r2SCAN+SOC run on rhombohedral AgCoS2 (R3m, #160) finished: valence spin splitting = 0.00 meV, valence spin splitting coefficient α = 0.06 eV Å, conduction spin splitting = 4 meV
r2SCAN+SOC run on monoclinic C7H4O2SZn (C2/c, #15) finished: valence spin splitting = 0.00 meV, valence spin splitting coefficient α = 0.00 eV Å, conduction spin splitting = 0.00 meV, conduction spin splitting coefficient α = 0.00 eV Å
r2SCAN+SOC run on monoclinic C5H3BrN2S (P21/c, #14) finished: valence spin splitting = 0.00 meV, valence spin splitting coefficient α = 0.00 eV Å, conduction spin splitting = 0.00 meV, conduction spin splitting coefficient α = 0.00 eV Å
r2SCAN+SOC run on rhombohedral YH2Br (R-3m, #166) finished: valence spin splitting = 0.00 meV, valence spin splitting coefficient α = 0.00 eV Å, conduction spin splitting = 0.00 meV, conduction spin splitting coefficient α = 0.00 eV Å
r2SCAN+SOC run on rhombohedral La3ScO6 (R-3, #148) finished: valence spin splitting = 0.00 meV, valence spin splitting coefficient α = 0.00 eV Å, conduction spin splitting = 0.00 meV, conduction spin splitting coefficient α = 0.00 eV Å
r2SCAN+SOC run on monoclinic KCeBr5 (C2/c, #15) finished: valence spin splitting = 0.00 meV, valence spin splitting coefficient α = 0.00 eV Å, conduction spin splitting = 0.00 meV, conduction spin splitting coefficient α = 0.00 eV Å
r2SCAN+SOC run on Mg2OsH4 (Cmcm) finished: valence spin splitting = 0.00 meV, valence spin splitting coefficient α = 0.00 eV Å, conduction spin splitting = 0.00 meV, conduction spin splitting coefficient α = 0.00 eV Å
r2SCAN+SOC run on orthorhombic Ba2WO5 (Pnma, #62) finished: valence spin splitting = 0.00 meV, valence spin splitting coefficient α = 0.00 eV Å, conduction spin splitting = 0.00 meV, conduction spin splitting coefficient α = 0.00 eV Å
r2SCAN+SOC run on Cs2Pt3Po4 (Fmmm) finished: valence spin splitting = 0.00 meV, valence spin splitting coefficient α = 0.00 eV Å, conduction spin splitting = 0.00 meV, conduction spin splitting coefficient α = 0.00 eV Å
r2SCAN+SOC run on orthorhombic Hg3BrF (Imm2, #44) finished: valence spin splitting = 5 meV, valence spin splitting coefficient α = 0.22 eV Å, conduction spin splitting = 7 meV
r2SCAN+SOC run on LaAc4N5 (I4) finished: valence spin splitting = 75 meV, valence spin splitting coefficient α = 0.91 eV Å, conduction spin splitting = 0.00 meV
r2SCAN+SOC run on triclinic Sr2HIO6 (P1, #1) finished: valence spin splitting = 1 meV, conduction spin splitting = 0.00 meV
r2SCAN+SOC run on orthorhombic Sr3CaSb2S (Immm, #71) finished: valence spin splitting = 0.00 meV, valence spin splitting coefficient α = 0.00 eV Å, conduction spin splitting = 0.00 meV, conduction spin splitting coefficient α = 0.00 eV Å
r2SCAN+SOC run on monoclinic KSrScSi2O7 (P21/c, #14) finished: valence spin splitting = 0.00 meV, valence spin splitting coefficient α = 0.00 eV Å, conduction spin splitting = 0.00 meV, conduction spin splitting coefficient α = 0.00 eV Å
r2SCAN+SOC run on tetragonal AgZn2AlS4 (I-42m, #121) finished: valence spin splitting = 0.00 meV, conduction spin splitting = 0.00 meV
r2SCAN+SOC run on orthorhombic HfO2 (Pbca, #61) finished: valence spin splitting = 0.00 meV, valence spin splitting coefficient α = 0.00 eV Å, conduction spin splitting = 0.00 meV, conduction spin splitting coefficient α = 0.00 eV Å
r2SCAN+SOC run on orthorhombic Ag2SnSe2S (Cmc21, #36) finished: valence spin splitting = 10 meV, valence spin splitting coefficient α = 0.06 eV Å, conduction spin splitting = 5 meV, conduction spin splitting coefficient α = 0.44 eV Å
r2SCAN+SOC run on BiCd2SbO6 (R3) finished: valence spin splitting = 0.00 meV, conduction spin splitting = 5 meV, conduction spin splitting coefficient α = 0.19 eV Å
r2SCAN+SOC run on tetragonal Cs2ScF5 (P4/mmm, #123) finished: valence spin splitting = 0.00 meV, valence spin splitting coefficient α = 0.00 eV Å, conduction spin splitting = 0.00 meV, conduction spin splitting coefficient α = 0.00 eV Å
r2SCAN+SOC run on tetragonal CrGa3 (P42/mnm, #136) finished: valence spin splitting = 0.00 meV, valence spin splitting coefficient α = 0.00 eV Å, conduction spin splitting = 0.00 meV, conduction spin splitting coefficient α = 0.00 eV Å
r2SCAN+SOC run on triclinic TlAgHg2Cl8 (P-1, #2) finished: valence spin splitting = 0.00 meV, valence spin splitting coefficient α = 0.00 eV Å, conduction spin splitting = 0.00 meV, conduction spin splitting coefficient α = 0.00 eV Å
r2SCAN+SOC run on monoclinic Bi2ScGaO6 (P21/c, #14) finished: valence spin splitting = 0.00 meV, valence spin splitting coefficient α = 0.00 eV Å, conduction spin splitting = 0.00 meV, conduction spin splitting coefficient α = 0.00 eV Å
r2SCAN+SOC run on rhombohedral C2H3O3PPb (R-3, #148) finished: valence spin splitting = 0.00 meV, valence spin splitting coefficient α = 0.00 eV Å, conduction spin splitting = 0.00 meV, conduction spin splitting coefficient α = 0.00 eV Å
r2SCAN+SOC run on stibnite (Sb2S3) finished: valence spin splitting = 0.00 meV, valence spin splitting coefficient α = 0.00 eV Å, conduction spin splitting = 0.00 meV, conduction spin splitting coefficient α = 0.00 eV Å
r2SCAN+SOC run on NaScSi2O6 (C2/c) finished: valence spin splitting = 0.00 meV, valence spin splitting coefficient α = 0.00 eV Å, conduction spin splitting = 0.00 meV, conduction spin splitting coefficient α = 0.00 eV Å
r2SCAN+SOC run on monoclinic MgZn(TeO3)2 (C2/c, #15) finished: valence spin splitting = 0.00 meV, valence spin splitting coefficient α = 0.00 eV Å, conduction spin splitting = 0.00 meV, conduction spin splitting coefficient α = 0.00 eV Å
r2SCAN+SOC run on orthorhombic C4H12Cl4N2Pt (Cmce, #64) finished: valence spin splitting = 0.00 meV, valence spin splitting coefficient α = 0.00 eV Å, conduction spin splitting = 0.00 meV, conduction spin splitting coefficient α = 0.00 eV Å
r2SCAN+SOC run on hexagonal Ba3Ta6Si4O26 (P-62m, #189) finished: valence spin splitting = 0.00 meV, conduction spin splitting = 0.00 meV
r2SCAN+SOC run on monoclinic HgTi(AsO4)2 (C2/m, #12) finished: valence spin splitting = 0.00 meV, valence spin splitting coefficient α = 0.00 eV Å, conduction spin splitting = 0.00 meV, conduction spin splitting coefficient α = 0.00 eV Å
r2SCAN+SOC run on monoclinic Sr2Zn2AsP2 (C2/m, #12) finished: valence spin splitting = 0.00 meV, valence spin splitting coefficient α = 0.00 eV Å, conduction spin splitting = 0.00 meV, conduction spin splitting coefficient α = 0.00 eV Å
r2SCAN+SOC run on triclinic C14H14N2O4S (P-1, #2) finished: valence spin splitting = 0.00 meV, valence spin splitting coefficient α = 0.00 eV Å, conduction spin splitting = 0.00 meV, conduction spin splitting coefficient α = 0.00 eV Å
r2SCAN+SOC run on C5H11KO8S (P21) finished: valence spin splitting = 1 meV, conduction spin splitting = 0.00 meV